| compound | system | theory | remark | ¹⁷O quadrupolar coupling constant C_Q [MHz] |
|---|---|---|---|---|
| amorphous InGaZnO4 (cooled at 3 K/ps) | O atom (bonded to 1 In, 2 Ga and 1 Zn; 2.84 Å from the defect) at an O vacancy holding two H (charge +2; as one H on metal and a hydroxyl; the missing O was bonded to 2 In, 1 Ga and 1 Zn; nearest metals Ga at 1.9 Å, Zn at 2.1 Å, In at 2.3 Å, In at 2.5 Å and Zn at 3.3 Å) | HSE06 on r²SCAN geometries | such values missed their lab check; a learned potential made the glass | -2.37 |